Calculated properties

At the HSE06 hybrid DFT level, CoMoN2 (P63/mmc) (on the lattice of CdMoN2) shows a lowest Γ-point phonon frequency excluding acoustic modes (imaginary reported as negative) of 28.84 cm⁻¹. According to DFT (PBEsol), tetragonal Na2GeN2 (I4/mmm, no. 139) (+1.5% (100) biaxial strain, out-of-plane dimension fixed) has a lowest Γ-point phonon frequency excluding acoustic modes (imaginary reported as negative) of 98.39 cm⁻¹. At the DFT (PBEsol) level, Be3ZnSe4 (P-43m) (at 4 GPa) shows a lowest Γ-point phonon frequency excluding acoustic modes (imaginary reported as negative) of 98.67 cm⁻¹, a mean electronic dielectric constant ε∞ of 6.462, a mean κ_lat (T = 300 K) of 33.20 W/m-K, a lattice thermal conductivity (κxx + κyy + κzz)/3 at 300 K with one isotope per element of 38.45 W/m-K, a polarization-averaged long-wavelength refractive index of 2.542 and an optical birefringence (extraordinary minus ordinary) of 0.000. According to DFT-LDA, monoclinic PoTeSe4 (P2/m, no. 10) has a lowest Γ-point phonon frequency excluding acoustic modes (imaginary reported as negative) of 20.21 cm⁻¹. According to PET-OMat-S (machine-learned potential), orthorhombic ordered SmAgZn0.5Hg0.5Ga2 (C222, no. 21) has a lowest Γ-point phonon frequency excluding acoustic modes (imaginary reported as negative) of 41.57 cm⁻¹. At the MACE-MPA-0 (machine-learned potential) level, monoclinic Cd2HgSe3 (Cc, no. 9) shows a lowest Γ-point phonon frequency excluding acoustic modes (imaginary reported as negative) of 25.55 cm⁻¹. According to MACE-MPA-0 (machine-learned potential), orthorhombic Ti3Al5 (Pmmm, no. 47) has a lowest Γ-point phonon frequency excluding acoustic modes (imaginary reported as negative) of 162.9 cm⁻¹. According to DFT (PBEsol), cubic CuPt3Al8 (Pm-3m, no. 221) has a lowest Γ-point phonon frequency excluding acoustic modes (imaginary reported as negative) of 103.3 cm⁻¹. According to Stillinger-Weber (force field), rhombohedral ordered Hg0.25Cd0.75S0.75Se0.25 (R3m, no. 160) has a lowest Γ-point phonon frequency excluding acoustic modes (imaginary reported as negative) of 47.32 cm⁻¹. At the r2SCAN+rVV10 level, trigonal WSn2SSe5 (P3m1, no. 156) shows a lowest Γ-point phonon frequency excluding acoustic modes (imaginary reported as negative) of 19.28 cm⁻¹. At the optPBE-vdW level, orthorhombic Pb3SnS2Se2 (Cmmm, no. 65) (P = 2 GPa) shows a lowest Γ-point phonon frequency excluding acoustic modes (imaginary reported as negative) of -57.19 cm⁻¹. According to DFT (PBEsol), monoclinic W3VN4 (Pm, no. 6) has a lowest Γ-point phonon frequency excluding acoustic modes (imaginary reported as negative) of 98.74 cm⁻¹. According to r2SCAN meta-GGA, orthorhombic TiGaSi (Cmcm, no. 63) (uniaxially strained by -0.8% along [010]) has a lowest Γ-point phonon frequency excluding acoustic modes (imaginary reported as negative) of 109.3 cm⁻¹. According to AM05, Heusler ZrAu2In has a lowest Γ-point phonon frequency excluding acoustic modes (imaginary reported as negative) of 84.65 cm⁻¹. At the r2SCAN meta-GGA level, cubic NaGaH4 (F-43m, no. 216) shows a lowest Γ-point phonon frequency excluding acoustic modes (imaginary reported as negative) of -413.7 cm⁻¹, a mean electronic dielectric constant ε∞ of 2.934, a polarization-averaged long-wavelength refractive index of 1.713 and an optical birefringence (extraordinary minus ordinary) of 0.000. According to HSE06 hybrid DFT, delta-Pd2Al3 (P = 1.5 GPa) has a lowest Γ-point phonon frequency excluding acoustic modes (imaginary reported as negative) of 151.7 cm⁻¹. At the DFT (PBEsol) level, tetragonal Ga2CO (I-42d, no. 122) shows a lowest Γ-point phonon frequency excluding acoustic modes (imaginary reported as negative) of 143.2 cm⁻¹. According to PET-OMat-S (machine-learned potential), tetragonal ordered Ti4FeZn0.5Cd0.5 (I4/mmm, no. 139) (uniaxially strained by +1.5% along [001]) has a lowest Γ-point phonon frequency excluding acoustic modes (imaginary reported as negative) of 98.18 cm⁻¹. At the r2SCAN meta-GGA level, omega-Nb shows a lowest Γ-point phonon frequency excluding acoustic modes (imaginary reported as negative) of -163.1 cm⁻¹. At the DFT (PBEsol) level, tetragonal HfZrN2O (I4mm, no. 107) (P = 6 GPa) shows a lowest Γ-point phonon frequency excluding acoustic modes (imaginary reported as negative) of 139.3 cm⁻¹. At the r2SCAN meta-GGA level, orthorhombic Nb3MoRu2 (Cmmm, no. 65) (+1.5% equibiaxial strain in (001)) shows a lowest Γ-point phonon frequency excluding acoustic modes (imaginary reported as negative) of 113.5 cm⁻¹. At the MACE-MPA-0 (machine-learned potential) level, orthorhombic TiPd martensite shows a lowest Γ-point phonon frequency excluding acoustic modes (imaginary reported as negative) of 76.14 cm⁻¹. According to DFT (PBEsol), orthorhombic V5Fe (Cmmm, no. 65) has a lowest Γ-point phonon frequency excluding acoustic modes (imaginary reported as negative) of 220.1 cm⁻¹. According to DFT (PBEsol), Al2AsSb (P-4m2) has a lowest Γ-point phonon frequency excluding acoustic modes (imaginary reported as negative) of 73.66 cm⁻¹. At the DFT (PBEsol) level, orthorhombic ordered Cd0.6Zn0.4Se0.4Te0.6 (Imm2, no. 44) (-1% equibiaxial strain in (010)) shows a lowest Γ-point phonon frequency excluding acoustic modes (imaginary reported as negative) of 25.85 cm⁻¹. According to DFT-LDA, tetragonal MgC2 (P42/mnm, no. 136) (+1% (001) biaxial strain, out-of-plane dimension fixed) has a lowest Γ-point phonon frequency excluding acoustic modes (imaginary reported as negative) of -106.8 cm⁻¹, a mean electronic dielectric constant ε∞ of 4.301, a polarization-averaged long-wavelength refractive index of 2.074 and an optical birefringence (extraordinary minus ordinary) of -0.164. According to DFT (PBEsol), orthorhombic YBi3O4Se2 (Amm2, no. 38) (-0.5% equibiaxial strain in (001)) has a lowest Γ-point phonon frequency excluding acoustic modes (imaginary reported as negative) of 68.49 cm⁻¹, a mean electronic dielectric constant ε∞ of 10.50 and a polarization-averaged long-wavelength refractive index of 3.241. According to EAM (force field), orthorhombic TaPd3 (Pmmn, no. 59) has a lowest Γ-point phonon frequency excluding acoustic modes (imaginary reported as negative) of 11.06 cm⁻¹. According to DFT (PBEsol), tetragonal ordered WGe0.5Si1.5 (P4/mmm, no. 123) has a lowest Γ-point phonon frequency excluding acoustic modes (imaginary reported as negative) of 131.6 cm⁻¹, a ρph(300 K) in the ab plane of 16.45 μΩ·cm, a ρph(300 K) along c of 10.25 μΩ·cm, a λ of 0.105 and a mean free path le of conduction electrons at 300 K of 34.20 nm. According to HSE06 hybrid DFT, tetragonal GaAs (P42/mnm, no. 136) (+3.6% (001) biaxial strain, out-of-plane dimension fixed) has a lowest Γ-point phonon frequency excluding acoustic modes (imaginary reported as negative) of 42.58 cm⁻¹. At the HSE06 hybrid DFT level, cubic Cu3PS4 (P-43m, no. 215) (constrained to the Cu3PSe4 lattice) shows a lowest Γ-point phonon frequency excluding acoustic modes (imaginary reported as negative) of 36.98 cm⁻¹. At the HSE06 hybrid DFT level, tetragonal Cd2AsI (I-42d, no. 122) shows a lowest Γ-point phonon frequency excluding acoustic modes (imaginary reported as negative) of 27.98 cm⁻¹.